ordered In₀.₂₅Ga₀.₇₅P₀.₅As₀.₅ (space group Amm2), neutral phosphorus vacancy (next to 4 Ga), 32 atoms per supercell, pure elements as reference
functional: PET-OMAD-S (machine-learned potential)
formation energy E_f: 3.20 eV

LiBeAs (space group P6₃mc), neutral beryllium vacancy, 72 atoms per supercell, pure elements as reference
functional: HSE06
remark: doubtful: it includes the strain energy of another functional's geometry
formation energy E_f: 1.59 eV

MnGa₄Al (space group I4/mcm), neutral interstitial oxygen atom, 24 atoms per supercell, pure elements as reference
functional: PBEsol
formation energy E_f: -1.96 eV

Nb₂Ni₃Si (space group R-3m), neutral niobium vacancy, 24 atoms per supercell, pure elements as reference
functional: MS-B86bl
remark: doubtful: it includes the strain energy of another functional's geometry
formation energy E_f: 2.42 eV

TaReSi (space group P31m), neutral Si vacancy (9-fold site), 27-atom cell, from the pure elements
functional: PET-OMat-S (machine-learned potential)
formation energy E_f: 2.17 eV

BaCaMg (space group I4mm), neutral Mg vacancy, 27-atom cell, from the pure elements
functional: r2SCAN
formation energy E_f: 0.61 eV

GaAl3P2As2 (space group P-4m2), neutral Al-on-As antisite, 32-atom cell, from the pure elements
functional: PBEsol+D3(BJ)
remark: doubtful: it includes the strain energy of another functional's geometry
formation energy E_f: 3.71 eV

Y₄PdGa₁₂ (space group Im-3m), neutral interstitial nitrogen atom, 34 atoms per supercell, pure elements as reference
functional: optPBE-vdW
remark: doubtful: it includes the strain energy of another functional's geometry
formation energy E_f: 0.63 eV